Computed values

splitting of chemisorbed AlF2I into adsorbed AlFI and a fluorine adatom on Al-terminated Ni2Al3(10-11) was studied in r²SCAN+rVV10//rev-vdW-DF2 (remark: the same calculation in rev-vdW-DF2 missed its lab check), where its intrinsic activation energy of the surface step, from the adsorbed reactant equals 0.76 eV and its apparent activation energy relative to the gas-phase reactant equals -2.12 eV.

the reaction Ni(tmeda)Cl2* → NiCl2* + tmeda* on Al-terminated NiAl(100) (tmeda: tetramethylethylenediamine) was studied in RPBE//rev-vdW-DF2 (remark: may be bound too weakly, as this method favours another spin; the barrier may be far too high, as the path may not begin at the reactant's lowest pose; it probably has a faster way to split; only an estimate, as no saddle converged), where its intrinsic activation energy of the surface step, from the adsorbed reactant equals 0.58 eV and its apparent activation energy relative to the gas-phase reactant equals -2.72 eV.

Within rev-vdW-DF2, I loss from MoI4* to give MoI3* and I* on the Si-terminated (110) facet of Mo3Si already carrying 14.8 H adatoms per nm² (1.35 nm² surface supercell) (remark: this method missed its lab check on clean surfaces' barriers; the layer rearranges into a higher form than its reference, and a lower one may exist; an adsorbed state may be short-lived) is found to have an intrinsic activation energy of the surface step, from the adsorbed reactant of 0.62 eV.

Within r²SCAN+rVV10//rev-vdW-DF2, the dissociation of adsorbed HI into adsorbed H and I on Ru(0001) with 2.0 preadsorbed CH2CHCHCH2 per nm² (1.02 nm² surface supercell) (remark: the same calculation in rev-vdW-DF2 missed its lab check on clean surfaces' barriers) is found to have an intrinsic activation energy of the surface step, from the adsorbed reactant of 0.12 eV and a reverse activation energy relative to the separately adsorbed products of 2.74 eV.

H2* dissociation to 2 H* on Si-terminated tetragonal WSi2(112) in the presence of preadsorbed hydrogen (9.6 atoms/nm²) (1.24 nm² surface supercell) was studied in rev-vdW-DF2 (remark: this method missed its lab check on clean surfaces' barriers), where its intrinsic activation energy of the surface step, from the adsorbed reactant equals 1.37 eV, its apparent activation energy relative to the gas-phase reactant equals 1.29 eV and its transition-state destabilization relative to the clean surface, both energies referenced to the gas (positive = less stable) equals 0.70 eV.

the reaction SiH3SiH2SiH2* → SiH2SiH2* + SiH3* on Mo/Si-terminated tetragonal MoSi2(110) was studied in optB88-vdW//rev-vdW-DF2 (remark: the same calculation in rev-vdW-DF2 missed its lab check; a bond is so stretched that an adsorbate may be little more than its pieces), where its intrinsic activation energy of the surface step, from the adsorbed reactant equals 0.37 eV.

Within optB88-vdW//rev-vdW-DF2, the Rh(acac)3* → Rh(acac)2* + acac* step on rhodium (111) bearing 0.6 adsorbed acetylacetonate per nm² (1.57 nm² cell, acac: acetylacetonate) (remark: the same calculation in rev-vdW-DF2 missed its lab check on clean surfaces' barriers; an earlier saddle may be higher) is found to have an intrinsic activation energy of the surface step, from the adsorbed reactant of 1.63 eV.

the reaction Ti(CH3)Cl2* → Ti(CH3)Cl* + Cl* on Si/Ti-terminated C54-TiSi2(131) (axes a < b < c) was studied in optB88-vdW//rev-vdW-DF2 (remark: the same calculation in rev-vdW-DF2 missed its lab check), where its intrinsic activation energy of the surface step, from the adsorbed reactant equals 0.83 eV.